DD-RSH-CAM run on aluminum antimonide (AlSb), boron in an interstitial position (B(i)) finished: distance from the B atom to its nearest neighbour, Al (charge -1) = 2.10 Å